Q: What does HSE06 give for Ti3Zn2Si [P4/mmm] (remark: without LO-TO splitting)?
A: The ω_max(Γ) is 372 cm⁻¹.

Q: What does r²SCAN give for CsTcF6 [Fm-3m] (remark: without LO-TO splitting)?
A: The ω_max(Γ) is 667 cm⁻¹.

Q: What does PBEsol give for CdHgSeTe [R3m] (+3% (0001) biaxial strain, out-of-plane dimension fixed) (remark: without LO-TO splitting)?
A: The ω_max(Γ) is 158 cm⁻¹.

Task: estimate the r²SCAN result for Ge3N2O3 [Cmcm] (on the lattice of Ti3N2O3) (remark: without LO-TO splitting).
Answer: ω_max(Γ) 760 cm⁻¹

Q: What does HSE06 give for In3GaSb4 [I-42m] (remark: without LO-TO splitting)?
A: The ω_max(Γ) is 205 cm⁻¹.

Q: What does PBEsol give for MgRh5 [R32] (-2.4% biaxial strain parallel to (0001)) (remark: without LO-TO splitting)?
A: The ω_max(Γ) is 355 cm⁻¹.

Task: estimate the HSE06+D3(BJ) result for SO3 [P2_1/c] (under +1.5% shear between [001] and [010]) (remark: without LO-TO splitting).
Answer: ω_max(Γ) 1564 cm⁻¹

Task: estimate the HSE06 result for BaCa2MgSi2O8 [P-3] (remark: without LO-TO splitting).
Answer: ω_max(Γ) 1014 cm⁻¹